First-principles data

Li3PSe4 [Pmn21] was studied in HSE06 hybrid DFT, where its volume equals 23 Å³ per atom.
Within DFT (PBEsol), cubic RuMg₂H₆ [Fm3̄m] is found to have a volume of 8 Å³ per atom.